Within r2SCAN, MgCuSn (F-43m) is found to have a width of the clear window above the lowest plasmon of 0.02 eV, a width of the hyperbolic range of photon energy of 0.00 eV, a chroma C* of 38, a lightness L* of 55, a redness a* of 22 and a yellowness b* of -31.
Ca3Pd2PtP3 (P-62m) was studied in r2SCAN, where its width of the clear window above the lowest plasmon equals 0.00 eV, its width of the hyperbolic range of photon energy equals 0.36 eV, its chroma C* equals 7, its lightness L* equals 74, its redness a* equals 1 and its yellowness b* equals 7.
Within r2SCAN, Li2ZnAl (F-43m) is found to have a width of the clear window above the lowest plasmon of 0.20 eV, a width of the hyperbolic range of photon energy of 0.00 eV, a chroma C* of 42, a lightness L* of 57, a redness a* of 31 and a yellowness b* of -29.
rock salt tin antimonide was studied in r²SCAN+rVV10, where its width of the clear window above the lowest plasmon equals 0.00 eV, its width of the hyperbolic range of photon energy equals 0.00 eV, its chroma C* equals 1, its lightness L* equals 93, its redness a* equals 0.00 and its yellowness b* equals -1.